LAK on r²SCAN geometries predicts that an In atom (bonded to 6 O; 3.59 Å from the defect) at an O vacancy holding two H (charge 0; as two H on metals; the missing O was bonded to 2 In and 1 Zn; nearest metals Zn at 1.9 Å, In at 2.0 Å, In at 2.1 Å, In at 3.1 Å and In at 3.4 Å) in amorphous ternary oxide containing indium and zinc in a mole ratio of 1 to 1 (remark: such values missed their lab check, which had only other elements; a learned potential made the glass; includes a lasting rearrangement of the glass) has a nuclear quadrupole interaction constant C_Q(¹¹⁵In) of 220 MHz.

r²SCAN gives an In atom (bonded to 5 O at 2.07 to 2.19 Å) in amorphous In-Ga-Zn oxide (In:Ga:Zn = 4:2:3) (defect-free, quenched sample 5) (remark: such values missed their lab check, which had only other elements; a learned potential made the glass) a nuclear quadrupole interaction constant C_Q(¹¹⁵In) of 103 MHz and a ηQ of 0.18.